Simulation summary

We ran HSE06 on a substitutional germanium impurity at the gallium site complexed with a vacancy on the gallium sublattice in wurtzite GaN [P63mc] (charge -1, spin 1/2, about Cs symmetry, nucleus: N with 4 Ga at 1.94 to 1.98 Å, 2.97 Å from the atom with the most spin, mean of 2 alike) and found that its smallest-magnitude principal value of the ¹⁴N hyperfine tensor is 2.70 MHz, its intermediate-magnitude principal value of the ¹⁴N hyperfine tensor is 2.73 MHz, its principal ¹⁴N hyperfine coupling constant of largest magnitude is 8.92 MHz and its core-polarization contribution to the ¹⁴N isotropic hyperfine coupling constant is -1.92 MHz.